crystal & case & theory & remark & result \\
\hline
amorphous SiO$_2$ film surface with an areal OH density of 4.1/nm² & reaction Hhfac → hfac* + H* (by O-H scission, opening one of the surface's Si-O bonds; Hhfac = hexafluoroacetylacetone (enol)), 1.45 nm² of surface per supercell & optB88-vdW//r²SCAN+rVV10 & r2SCAN+rVV10 missed its lab check on barriers; one patch of a glass that a learned potential made; the slab has a lower form & transition-state energy relative to the adsorbed state 1.11 eV; TS energy relative to separated reactants 0.04 eV \\
otherwise H-covered Si(001)-2×1 & reaction Ge2H5* → GeH* + GeH4(g) (elimination from an adsorbed fragment; the group's GeH3 leaves with one of its own H atoms) at the two atoms of one dimer (Si-Ge2H5 and Si-H), 2.36 nm² cell & HSE06-D3(BJ)//r²SCAN+rVV10 & not checked against measurements; the saddle covers only part of the step & reaction barrier referenced to the starting point of the path 1.55 eV; reverse barrier height with respect to an intermediate 0.14 eV; overall activation energy, largest rise from any state to a later one, with desorption included 1.79 eV \\
bare Mo(110) & reaction EtOH → C2H5O* + H* (by C-H scission; EtOH = ethanol), 1.12 nm² cell & rev-vdW-DF2//r²SCAN+rVV10 & r2SCAN+rVV10 missed its lab check on barriers & transition-state energy relative to the adsorbed state 0.66 eV; TS energy relative to separated reactants -0.27 eV \\
(100) face of germanium in the 2×1 reconstruction, with each dimer passivated by one OH and one H and OH confined to one side of the row & etch step (*Ge)2(*GeH)Ge(OH) + HCl(g) → (*Ge)2(*GeH)GeCl + H2O(g) (HCl replacing OH), at the Ge that starts bonded to O at 1.80, Ge at 2.44, Ge at 2.45 and Ge at 2.52 Å, whose 1.80 Å bond breaks, 1.28 nm² cell & rev-vdW-DF2//r²SCAN+rVV10 & r2SCAN+rVV10 missed its lab check on barriers; a higher saddle may lie on the way; the saddle covers only a later part of the step & kinetic barrier from the starting point of the reaction pathway 0.05 eV; barrier height relative to the separated reactants -0.68 eV; overall activation energy (maximum energy rise from any state to any later state, desorption included) 0.59 eV \\
Si$_{0.5}$Ge$_{0.5}$(100) with each Si–Ge dimer capped by OH at Si and H at Ge, alternating sides along the row & etch step (*Ge)(*GeH)(*Si)Si(OH) + HF(g) + HF(g) → (*Ge)(*Si)SiF(OH) + *GeH2 + HF(g) (HF breaking the Si-Ge dimer bond, with a second HF as the proton's relay), reactant geometry at Si: r(Si–O) = 1.66, r(Si–Si) = 2.36, r(Si–Ge) = 2.40 and 2.46 Å, scissile bond 2.46 Å, A$_{cell}$ = 1.22 nm² & rev-vdW-DF2//r²SCAN+rVV10 & r2SCAN+rVV10 missed its lab check on barriers; one random arrangement of the alloy & ΔE‡ relative to the adsorbed reactants 1.25 eV; barrier height relative to the separated reactants 0.08 eV; reverse barrier from the adsorbed products 1.82 eV \\
bare C54-TiSi2(001) & reaction Ru(EtCp)(NC4H4) → C11H12NRu* + H* (by C-H scission; Ru(EtCp)(NC4H4) = (ethylcyclopentadienyl)(pyrrolyl)ruthenium), 1.57 nm² cell & RPBE//r²SCAN+rVV10 & r2SCAN+rVV10 missed its lab check on barriers; its electronic state is in doubt; the adsorbed molecule has a nearly broken bond; the slab has a lower form & transition-state energy relative to the adsorbed state 1.04 eV \\
pristine Ru(0001) & reaction PhCOOH → C7H5O2* + H* (by C-H scission; PhCOOH = benzoic acid), 1.01 nm² of surface per supercell & rev-vdW-DF2//r²SCAN+rVV10 & r2SCAN+rVV10 missed its lab check on barriers & transition-state energy relative to the adsorbed state 0.86 eV; TS energy relative to separated reactants -2.01 eV \\
amorphous Si$_3$N$_4$ with 4.3×10¹⁴ cm⁻² NH$_2$ and 4.3×10¹⁴ cm⁻² NH & reaction Mo(C6H6)2 → Mo(C6H6)* + C6H6 at a full inhibitor layer of acetic acid (bound by AcOH + NH2* → C2H3O2* + NH3; 4.3 per nm²), 1.16 nm² of surface per supercell & r²SCAN+rVV10 & not checked against measurements; from a constrained structure, not a true saddle; its edge-sharing tetrahedra may be unusually reactive; one patch of a glass that a learned potential made; the slab has a lower form; the true top may be higher & transition-state energy relative to the adsorbed state 1.22 eV \\
otherwise bare Al$_{0.5}$Ga$_{0.5}$N(10$\bar{1}$0) & reaction H* + H* → H2(g) (recombinative desorption) at two bonded surface atoms (Ga-H and N-H), slab model with a 1.27 nm² lateral cell & rev-vdW-DF2//r²SCAN+rVV10 & r2SCAN+rVV10 missed its lab check on barriers; one random arrangement of the alloy & activation energy 2.36 eV; reverse barrier from the adsorbed products 0.75 eV \\
OH-terminated a-Al$_2$O$_3$, 7.2 OH/nm² & etch step *Al + *OH + HF(g) + H2O(g) → *Al-F + H2O(g) + H2O(g) (HF turning OH into H2O, with H2O as the proton's relay), periodic surface cell, 1.11 nm² in area & r²SCAN+rVV10 & not checked against measurements; a lower path may exist; one patch of a glass that a learned potential made; the surface is metastable, as it has a lower form & intrinsic barrier from the adsorbed state 0.48 eV; TS energy relative to separated reactants -1.18 eV; reverse barrier from the adsorbed products 0.50 eV \\
bare a-HfO$_2$ & reaction HfCl4 → HfCl3* + Cl* (dissociative adsorption), simulation box cross-sectional area: 1.19 nm2 & HSE06-D3(BJ)//r²SCAN+rVV10 & r2SCAN+rVV10 missed its lab check on barriers; a lower path may exist; one patch of a glass that a learned potential made & barrier height ΔE‡ referenced to the adsorbed reactant state 0.51 eV; E$_{TS}$ relative to the separated reactants -2.49 eV; E$_a$,rev 0.34 eV \\
otherwise clean Si$_{0.25}$Ge$_{0.75}$(001)-(2×1) & reaction Cl* + H* → HCl(g) (recombinative desorption) at the two atoms of one dimer (Si-Cl and Si-H), slab model with a 2.51 nm² lateral cell & rev-vdW-DF2//r²SCAN+rVV10 & r2SCAN+rVV10 missed its lab check on barriers; a lower path may exist; no saddle was found; one random arrangement of the alloy & activation energy 2.56 eV \\
clean GaAs(001) with the β2(2×4) reconstruction & reaction Al(CH3)3(g) → Al(CH3)2* + CH3* (dissociative adsorption) at the two atoms of one dimer (bare As and bare As), for a top dimer in a 2.55 nm² periodic cell & RPBE//r²SCAN+rVV10 & r2SCAN+rVV10 missed its lab check on barriers; a higher saddle may lie on the way & forward reaction barrier from the adsorbed state 1.60 eV; transition state energy with respect to the isolated reactants 1.54 eV; E$_a$,rev 1.79 eV \\
hydrogenated amorphous silicon carbonitride (SiCN:H) with 21% H (modelled as Si46N32C26H28) & reaction Si-H + NH3 → Si-NH2 + H2 of one molecule with one Si-H bond, at the bond with the lowest transition state found & rev-vdW-DF2 on r²SCAN+rVV10 geometries & barely checked against measurements; the glass is a bond-switching model; this glass's gap and easiest reactions may be those of defects; probably about 0.2 eV too low, to judge by coupled cluster on molecules & E$_a$ (from the molecule's lowest state next to the bond) 1.05 eV \\
hydroxylated m-ZrO$_2$($\bar{1}$11) slab carrying 4.5 bridging OH per nm² & reaction EtOH → OEt* + H* (by O-H scission; EtOH = ethanol), 1.33 nm² of surface per supercell & optB88-vdW//r²SCAN+rVV10 & r2SCAN+rVV10 missed its lab check on barriers; a lower path may exist; includes a rearrangement of the surface & transition-state energy relative to the adsorbed state 0.51 eV \\
Nb(110) with 0.8 F per nm² on its terrace & etch step *NbOF + *F → NbOF2(g) (the Nb is an adatom, and takes F from the terrace), 1.23 nm² cell & rev-vdW-DF2//r²SCAN+rVV10 & not checked against measurements; a higher saddle may lie on the way & activation energy 0.61 eV; reverse barrier from the adsorbed products 0.09 eV \\